DFT results

At the r2SCAN level, NaLi2TaO4 (C2/c) shows a heat of formation of -2.6 eV/atom.
According to r2SCAN, Sc2HfTi2C4 (C2/m) has a heat of formation of -0.8 eV/atom.
According to r2SCANh, Ho3Ga8 (Immm) has a heat of formation of -0.6 eV/atom.
According to r2SCAN, TiTaPb (P4/nmm) has a heat of formation of 0.0 eV/atom.